Compound; Case; Functional; Remark; Result
Si(001)-2×1 with adsorbed H on all spectator sites; band of the Ge-Si stretch of SiH3 bonded to Ge (one mode per cell) at the reacting site after the step SiH3Cl(g) → SiH3* + Cl* (at the two atoms of one dimer (bare Ge and bare Ge)), 2.4 nm² supercell; GGA-PBEsol; the product may have lower forms; mean length of the stretching bonds 2.381 Å
hydroxylated monoclinic HfO2(-111), with 2.3 terminal OH and 2.3 bridging OH per nm²; "F atom (bonded to Hf of the surface; accepting an H bond from O) of reacted SiMe3F (split into C3H9Si (on O) and F (on Hf)), coverage 0.76 per nm²"; r²SCAN ΔSCF on r²SCAN+rVV10 geometries; "not checked against measurements; other products may be lower"; "core-level F 1s binding-energy shift (relative to F bonded to Si in gaseous SiMe3F) -2.62 eV; initial-state part of the F 1s shift (relative to F bonded to Si in gaseous SiMe3F) -0.60 eV; final-state (screening) part of the F 1s shift (relative to F bonded to Si in gaseous SiMe3F) -2.02 eV"
Ir5 on F-terminated α-Al₂O₃(0001) (bridging F density 15.3 nm⁻²); minimum-energy configuration found, non-reacted with the surface; GGA-PBEsol; the same calculation in r2SCAN+rVV10 missed its lab check; "binding energy per atom against isolated adatoms (positive if bound) 4.36 eV; energy per atom relative to the bulk metal 3.96 eV; binding energy per atom against free atoms (positive if bound) 4.41 eV; energy to split into adsorbed clusters of 3 and 2 atoms 6.18 eV"
bilayer of GaSe-type GaInS2 (S-Ga-In-S from the bottom) on SnS2 sliding from AbC AccA to AbC BaaB stacking; stacking sequence read from the bottom up, capital letters denote anions, lattice-matched by strain; DFT-LDA; not checked against measurements; peak interlayer shear stress (out of AbC AccA stacking) 375 MPa